[r2SCAN+rVV10] orthorhombic CuSbSe (space group Pnma), (201) surface: surface energy per unit area = 0.5 J/m^2